Computed values

Ge3Sb2Se6 (C2/m); r²SCAN+D4; average surface energy γ_avg of the Wulff particle: 0.24 J/m²; fraction of the Wulff shape covered by the predominant {hkl} family: 38 %; flatness of the equilibrium crystal habit: 1.34; particle elongation (Gibbs–Wulff construction): 1.67; sphericity of the Wulff shape: 0.81; formation energy ΔE_f for a 5 nm crystallite: -0.166 eV per atom
CsOs16Si14Sb2 (P4/mmm); r2SCAN; average surface energy γ_avg of the Wulff particle: 0.61 J/m²; fraction of the Wulff shape covered by the predominant {hkl} family: 77 %; flatness of the equilibrium crystal habit: 6.5; particle elongation (Gibbs–Wulff construction): 1; sphericity of the Wulff shape: 0.54; formation energy ΔE_f for a 5 nm crystallite: -0.172 eV per atom
ThHfC2 (R-3m); r2SCAN; average surface energy γ_avg of the Wulff particle: 1.17 J/m²; fraction of the Wulff shape covered by the predominant {hkl} family: 92 %; flatness of the equilibrium crystal habit: 1; particle elongation (Gibbs–Wulff construction): 1.04; sphericity of the Wulff shape: 0.83; formation energy ΔE_f for a 5 nm crystallite: -0.419 eV per atom
TlGd4Al3Ta2O16 (P21/c); r2SCAN; average surface energy γ_avg of the Wulff particle: 0.45 J/m²; fraction of the Wulff shape covered by the predominant {hkl} family: 79 %; flatness of the equilibrium crystal habit: 6.88; particle elongation (Gibbs–Wulff construction): 1.02; sphericity of the Wulff shape: 0.52; formation energy ΔE_f for a 5 nm crystallite: -3.248 eV per atom